Zr2RuPdBi2 (I-42d, tetragonal), at 600 K / r²SCAN / frequency below which heat is carried (50%): 50 cm-1 / frequency below which heat is carried (90%): 90 cm-1